Calculated properties

PBEsol on r2SCAN+rVV10 geometries gives rock-salt MgO with 1 Sc for Mg and 1 Li for Mg in 16 formula units (lowest arrangement found, stress-free, space group I4/mmm, pseudocubic axes a ≤ b ≤ c) (remark: not checked against measurements) a mean Born effective charge of Sc along a of 3.52 e, a mean Born effective charge of Sc along b of 3.52 e, a mean Born effective charge of Sc along c of 3.51 e, a mean Born effective charge of O along a of -2.02 e, a mean Born effective charge of O along b of -2.02 e and a mean Born effective charge of O along c of -2.02 e.